First-principles data

compound  case  theory  remark  result
reaction Ru(dmbd)(CO)2* → Ru(dmbd)(CO)* + CO* on Ru(10-11)  dmbd: 2,3-dimethylbutadiene  r2SCAN+rVV10//rev-vdW-DF2  this method puts whole depositions too far uphill  reaction energy (each species adsorbed separately) -0.49 eV
reaction Co(CO)* → Co* + CO* on Si-terminated CoSi2(111) precovered with 2.7 Co per nm²  in-plane cell area 1.12 nm²  rev-vdW-DF2  this method puts whole depositions too far uphill; the program warned about an electronic state  reaction energy (each species adsorbed separately) -0.10 eV
decomposition step of surface-bound cyclic CH2CH2CH2CH2CH2CH2 to cyclic CH2CH2CH2CH2CH2CH plus adsorbed H on Ir(211)  -  rev-vdW-DF2  not checked against measurements  reaction energy (each species adsorbed separately) -0.64 eV
the reaction chain-C6* → CCCCC* + C* on Mo(321)  chain-C6: a chain of bare carbon atoms  rev-vdW-DF2  not checked against measurements  reaction energy (each species adsorbed separately) -0.33 eV
amorphous SiBCN with 8% H (modelled as Si28B24N54C8H10)  reaction Si-C + NH3 → Si-NH2 + H-C of one molecule with one Si-C bond, at one 1.77 Å bond picked for a low transition state and for a low product, with the attacked Si bonded to 2 N and 1 C, and the leaving C to 1 B and 2 Si at angles of 110° and 117° to the bond  PBE0-D3(BJ) on r2SCAN+rVV10 geometries  the same calculation in r2SCAN+rVV10 missed its lab check on reaction energies; the glass is a bond-switching model; other bonds change too; this glass's gap and easiest reactions may be those of defects; the attacked bond doesn't fully break  reaction energy (from the free gas and the empty glass, negative if favourable) -2.65 eV
elementary step (CH3)3CNH2* → CH3C(CH3)CH3* + NH2* on TiN(100) with mixed N/Ti termination  -  RPBE//rev-vdW-DF2  not checked against measurements  reaction energy (each species adsorbed separately) 0.48 eV
methylated amorphous SiO2 as a model for SiOCH, with 2.8 Si–CH3 nm⁻² and 1.4 OH nm⁻²  reaction OH* + CF3C2H4SH → C3H4F3S* + H2O, A = 1.45 nm² per cell  optB88-vdW//r2SCAN+rVV10  not checked against measurements; one patch of a glass that a learned potential made; the slab may have a lower form  reaction energy (from the separated reactants to the adsorbed products) -0.08 eV; reaction energy (from the separated reactants to the separated products) 0.32 eV; reaction energy (from the separated reactants to the separated products, with the surface annealed) 0.14 eV; desorption energy of the gaseous product 0.39 eV
elementary step cyclo[CH2CHCHCHCH2CHCHCH]* → cyclo[CH2CHCHCHCHCHCHCH]* + H* over Si-terminated PtSi(011) (lattice parameters b < a < c)  -  RPBE//rev-vdW-DF2  not checked against measurements  reaction energy (each species adsorbed separately) 0.16 eV
hydrogenated amorphous silicon carbonitride (SiCN:H) with 39% H (modelled as Si36N22C28H54)  reaction Si-C + HBr → Si-Br + H-C of one molecule with one Si-C bond, at one 1.87 Å bond picked for a low product, with the attacked Si bonded to 1 H, 1 N and 2 C, and the leaving C to 4 Si at angles of 104°, 108° and 129° to the bond  PBE0-D3(BJ) on r2SCAN+rVV10 geometries  the same calculation in r2SCAN+rVV10 missed its lab check on reaction energies; the glass is a bond-switching model  reaction energy (from the free gas and the empty glass, negative if favourable) -1.58 eV
dissociation of adsorbed SiCl3F into adsorbed SiCl2F and an adsorbed Cl atom on Ni-terminated δ-Ni2Si(100) (axes b < a < c)  -  r2SCAN+rVV10//rev-vdW-DF2  not checked against measurements  reaction energy (each species adsorbed separately) -1.01 eV
reaction Mo(C6H6)* → Mo* + C6H6* on Si-terminated hexagonal MoSi2(10-11)  -  optB88-vdW//rev-vdW-DF2  this method puts whole depositions too far uphill  reaction energy (each species adsorbed separately) 1.67 eV
hydrogen transfer from adsorbed CH3CCH to the N-terminated ε-TaN(10-11) surface to form adsorbed CH2CCH  -  RPBE//rev-vdW-DF2  not checked against measurements  reaction energy (each species adsorbed separately) -0.74 eV
surface reaction SiI2* → SiI* + I* on the Si-terminated IrSi(011) surface (axes b < a < c)  -  RPBE//rev-vdW-DF2  not checked against measurements; an adsorbate has partly split  reaction energy (each species adsorbed separately) -0.01 eV
Al(N(CH3)2)Cl* → Al(N(CH3)2)* + Cl* on the Al/Co-terminated CoAl(110) surface  -  r2SCAN+rVV10//rev-vdW-DF2  this method puts whole depositions too far uphill; the slab's lower magnetic state isn't used  reaction energy (each species adsorbed separately) -0.14 eV
C2H5* → C2H4* + H* on the Al-terminated Al3Ti(110) surface  -  optB88-vdW//rev-vdW-DF2  not checked against measurements  reaction energy (each species adsorbed separately) 0.56 eV
the reaction Al(dmap)(CH3)2* → Al(dmap)(CH3)* + CH3* on Al/Ni-terminated NiAl(110)  dmap: 1-dimethylamino-2-propoxide  optB88-vdW//rev-vdW-DF2  this method puts whole depositions too far uphill  reaction energy (each species adsorbed separately) 0.03 eV